formula	case	theory	time of the highest potential energy [fs]	distance of the struck atom from its site (at the highest potential energy) [Å]	closest Al-Al approach in the cell [Å]	closest Al-O approach in the cell [Å]	closest O-O approach in the cell [Å]
Al2O3	recoiling O atom, corundum structure, bonded to 4 Al, 190-atom cell at 0 K, kicked along [-0.23 1 -0.77 0.51], 55° from pointing at a bonded neighbour, on a line that passes 0.7 Å from the O atom 2.6 Å ahead, one trajectory after a recoil of 39.1 eV	r2SCAN molecular dynamics	54.9	4.95	2.36	1.48	1.15